| formula | space group | case | method | remark | result |
|---|---|---|---|---|---|
| gaseous RuS2⁻ | - | quartet, anion of: ruthenium disulfide | PBE0-D3(BJ)//ωB97X-D3(BJ) | a ground state's spin is unsure | electronic energy of the doublet relative to the quartet 0.20 eV |
| NiSi(010) (clean surface, Pnma indexing, b = shortest axis) | - | C atom (in C5H5; bonded to H and 2 C, and to Si of the surface) of reacted MgCp2 (split into C5H5Mg (on Ni) and C5H5 (on Ni and Si)), surface coverage 0.89 nm⁻² | RPBE ΔSCF on r²SCAN+rVV10 geometries | not checked against measurements; the thin slab distorts; the surface is metastable, as it has a lower form; other products may be lower | core-level C 1s binding-energy shift (relative to C bonded to H, 2 C and Mg in gaseous MgCp2, after adding the adsorbate-free surface's work function) -1.01 eV |
| Ni (nickel) | Fm-3m, #225 | point defect Ta_Ni | RPBE | this method missed its lab check | change in formation energy at a hydrostatic volume change of -1.5% 111 meV; change in formation energy at a hydrostatic volume change of +1.5% -104 meV; change in formation energy at -2% biaxial strain in the (111) plane 222 meV; change in formation energy at +2% biaxial strain in the (111) plane -187 meV; change in formation energy at -1% strain under uniaxial stress along [100] 20 meV; change in formation energy at +1% strain under uniaxial stress along [100] -21 meV |
| one H substituting for O in amorphous In-Ga-Zn oxide (In:Ga:Zn = 1:2:1) | - | Ga–H–In bridge in charge state 0, Ga–H 1.69 Å, H–In 2.23 Å, min. H···O separation 2.56 Å | DFT (r2SCAN) | a learned potential made the glass | Bader charge of H -0.43 e |
| CO adsorbed on Mo(110) precovered with 10.7 N per nm² | - | 1.12 nm² cell | rev-vdW-DF2 | the layer has a lower arrangement that the search missed | net Bader charge on the adsorbate -0.22 e; work function change on adsorption 0.05 eV; highest harmonic wavenumber of the adsorbate 1988 cm-1 |
| 4H-silicon carbide | - | nearest-neighbor C_i–O_i pair, lowest-energy configuration for each charge state | hybrid DFT (HSE06) | not checked against measurements | lowest principal value of the elastic dipole (positive if it expands the crystal) (charge 0) 10.2 eV; middle principal value of the elastic dipole (positive if it expands the crystal) (charge 0) 16.7 eV; highest principal value of the elastic dipole (positive if it expands the crystal) (charge 0) 50.1 eV |
| CH2CH(CH2)OH(a) → CH2C(CH2)OH(a) + H(a) on the Ir(111) facet | - | - | optB88-vdW//rev-vdW-DF2 | not checked against measurements | reaction energy (each species adsorbed separately) -0.17 eV |
| carbon ingress at the (10-10) face of ruthenium | - | 1.4 C/nm², most stable surface site → most stable subsurface site within the top 2.15 Å | rev-vdW-DF2 | a lower route may have been missed | overall barrier (without zero-point energy) 0.95 eV; zero-point correction to the barrier -0.01 eV; rate prefactor (300 °C) 5.4e+12 s⁻¹ |
| RuAl | Pm-3m | free-standing 0.78 nm thick (111) film, 9 atomic layers, both faces Al-terminated, with 6.5 N atoms/nm² adsorbed in an ordered layer on the top face, 300 K, current along [10-1], by projection on atomic spheres | DFT (r2SCAN) | the adsorbed layer is unstable against desorbing as molecules | share of the ballistic conductance (layer 6 from the top, Ru) 14.9 %; share of the ballistic conductance (layer 7 from the top, Al) 1.3 %; share of the ballistic conductance (layer 8 from the top, Ru) 37.0 %; share of the ballistic conductance (layer 9 from the top, Al) 4.5 % |
| β-Si3N4(0001) (6.0 OH/nm², 6.0 NH/nm²) | - | surface N atom (bonded to H and 2 Si; accepting an H bond from O, donating an H bond to O; 1.4 Å below the surface's top heavy atom; one of 9 alike) | HSE06 ΔSCF on r²SCAN+rVV10 geometries | its lab check passed, but had no case like this; the surface is metastable, as it has a lower form | core-level N 1s binding energy (from the vacuum level, calibrated to one measured line) 403.66 eV; core-level N 1s binding-energy shift (relative to the substrate's own line) 0.76 eV |
| TiSi (titanium monosilicide) | Pnma, #62 | point defect O_i | DFT (PBEsol) | not checked against measurements | formation energy relative to that of O's most stable site (extreme Ti-rich limit, where a native defect costs no energy) 2.49 eV; formation energy relative to that of O's most stable site (extreme Si-rich limit, where a native defect costs no energy) 0.31 eV; formation energy relative to that of O's most stable site (chemical potentials midway between their two extremes) 0.82 eV |
| H:Si(111) surface | - | reaction BCl3(g) + H* → BCl2* + HCl(g) (exchange with a surface group; the two bonds swap partners) at a surface Si atom, 1.15 nm² surface cell | r²SCAN+rVV10 | not checked against measurements | adsorption energy before reaction (negative if bound) -0.24 eV; reaction energy (from the separated reactants to the separated products) 0.62 eV; reaction energy (from the separated reactants to the adsorbed products, before desorption) 0.46 eV; desorption energy of the gaseous product 0.16 eV |
| tetragonal (P42/nmc) HfO2 with Ca on 3.12% of the cation sites and compensating vacancies on 1.56% of the O sites | - | clamped to the polar phase's (001) plane at -2% biaxial strain, in its own lowest orientation, one quasi-random Hf31CaO63 cell | DFT (PBEsol) | the same calculation in r2SCAN+rVV10 missed its lab check | mean static permittivity (at fixed strain) 50.9; static permittivity normal to the film (at fixed strain, with its fourfold axis in the film's plane) 74.7; lowest principal static permittivity (at fixed strain) 19.6; middle principal static permittivity (at fixed strain) 57.5; highest principal static permittivity (at fixed strain) 75.7 |
| the gas-phase dissociative ionization e⁻ + SiF3(O2CH) → SiF2(O2CH)⁺ + F + 2 e⁻ | - | - | ωB97M-V//ωB97X-D3(BJ) | not checked against measurements | thermochemical threshold energy at 0 K 13.94 eV |
| GaAs (gallium arsenide) | F-43m, #216 | Sn substituting for Ga at the (110) antiphase boundary, with an in-plane translation away from the ideal structure, q = +1 | DFT (r2SCAN) | - | Bader charge of Sn (on the site nearest the fault plane) 0.59 e; distance from Sn to its nearest atom (on the site nearest the fault plane) 2.6 Å; Bader charge of Sn (far from the fault) 0.84 e; distance from Sn to its nearest atom (far from the fault) 2.598 Å |
| Cu(111) (clean surface) | - | surface Cu atom (bonded to 9 Cu, and to 2 C of the adsorbate; 0.1 Å above the adsorbate-free surface's top heavy atom) beside intact adsorbed hexafluoroacetylacetone (enol), surface coverage 1.14 nm⁻² | r²SCAN+rVV10 | - | shortest bond length Cu-Cu 2.45 Å; longest bond length Cu-Cu 2.76 Å; shortest bond length Cu-C (to the adsorbate) 2.20 Å; longest bond length Cu-C (to the adsorbate) 2.36 Å |
| gaseous Pt(HCOO)(acac) | - | acac: acetylacetonate | ωB97X-D3(BJ) | - | dipole moment 2.95 D |
| amorphous InGaZnO4 | - | In atom (bonded to 5 O; 3.13 Å from the defect) at an O vacancy holding one H (charge +1; as H on metal; the missing O was bonded to 3 In; nearest metals In at 2.0 Å, In at 2.1 Å, In at 2.3 Å, Zn at 3.1 Å and In at 3.1 Å) | HSE06 on r²SCAN geometries | such values missed their lab check, which had only other elements; a learned potential made the glass | quadrupole coupling C_Q of ¹¹⁵In 212 MHz |
| the reaction SiH2F* → SiH2* + F* on Si-terminated MnP-type RhSi(011) (axes b < a < c) | - | - | harmonic transition-state theory on rev-vdW-DF2 | this method missed its lab check on barriers | log10 of the forward rate constant in s⁻¹ (200 °C) 10.5; log10 of the forward rate constant in s⁻¹ (300 °C) 10.9; log10 of the forward rate constant in s⁻¹ (400 °C) 11.1; log10 of the backward rate constant in s⁻¹ (300 °C, per site at unit coverages) 8.6 |
| bare W(110) | - | inhibitor layer of N,N-dimethylaniline (bound by PhNMe2 → C8H10N* + ½ H2), 1.48 nm² cell | RPBE//r²SCAN+rVV10 | r2SCAN+rVV10 missed its lab check on layers' densities and losses | saturation coverage (until sites run out or further molecules gain over 2.0 eV less than the first) 2.0 molecules per nm² |
| Ti-doped monoclinic ZrO2 (P21/c) with 12.5% of cation sites substituted | - | in-plane cell vectors of the polar phase's (111) plane scaled by +2% biaxial strain, own orientation of lowest energy, one special quasi-random Zr28Ti4O64 cell | r²SCAN+rVV10 | - | mean Bader charge of Ti 2.35 e; mean Bader charge of Zr 2.68 e; mean Bader charge of O -1.32 e |
| adlayer of Me-amd on Ni-terminated δ-Ni2Si(100) (axes b < a < c) | - | 1.05 nm² cell, Me-amd: N,N'-dimethylacetamidinate | r²SCAN+rVV10//rev-vdW-DF2 | not checked against measurements; the surface itself rearranges; a forced packing, past saturation | mean formation energy per adsorbate (4.8 per nm², against CH4(g), NH3(g) and H2(g)) 4.73 eV |
| gas-phase reaction Si(CH3)3(OC(CF3)(CHC(CF3)(O))) → Hhfac + Si(CH2)(CH3)2 | - | Hhfac: hexafluoroacetylacetone (enol) | ωB97M-V//PBE0-D3(BJ) | not checked against measurements | reaction enthalpy at 298 K 297.8 kJ/mol |
| Cd-substituted polar orthorhombic HfO2 with Cd on 3.12% of cation sites and 1.56% of the O sites vacant to compensate it | - | zero stress, single Hf31CdO63 SQS cell, homogeneous polarization switching with polar and spacer layers interchanged | DFT (r2SCAN) | the same calculation in r2SCAN+rVV10 missed its lab check; another path to the same state is lower; real films switch at far lower fields | intrinsic coercive field from the path's steepest slope (forward) 15.9 MV/cm; intrinsic coercive field from the path's steepest slope (backward) 13.3 MV/cm |